DFT results

formula, symmetry, case, theory, density of states within about 0.4 eV of the Fermi level [states/eV per atom]
Ru3Pt4NiAl4, Cm, "Au substituting for Pt (next to 3 Al and 5 Ru), 1 in 12", HSE, 0.464
tetragonal Ni₅GaSe₈, I-4m2, "point defect N(Se) (next to 1 Ga and 3 Ni), 1-in-16 replacement", optB88-vdW, 0.606
tetragonal Hf₂CrIn, P4/mmm, -, r²SCAN, 0.635
cubic MgHfCu₄, F-43m, "point defect Co(Cu), 1-in-16 replacement", HSE12s, 0.397
monoclinic Ag₄CuIn, Cm, -, OFR2, 0.286
tetragonal TaNbIn, I4mm, "point defect Sn(In), 1-in-9 replacement", mBEEF, 0.729
orthorhombic ZrAuInSn, Pmmm, -, GGA-PBEsol, 0.417
tetragonal YRhPtSi₂, I-4m2, "point defect Oᵢ⁰, 25-site supercell", r²SCAN, 0.472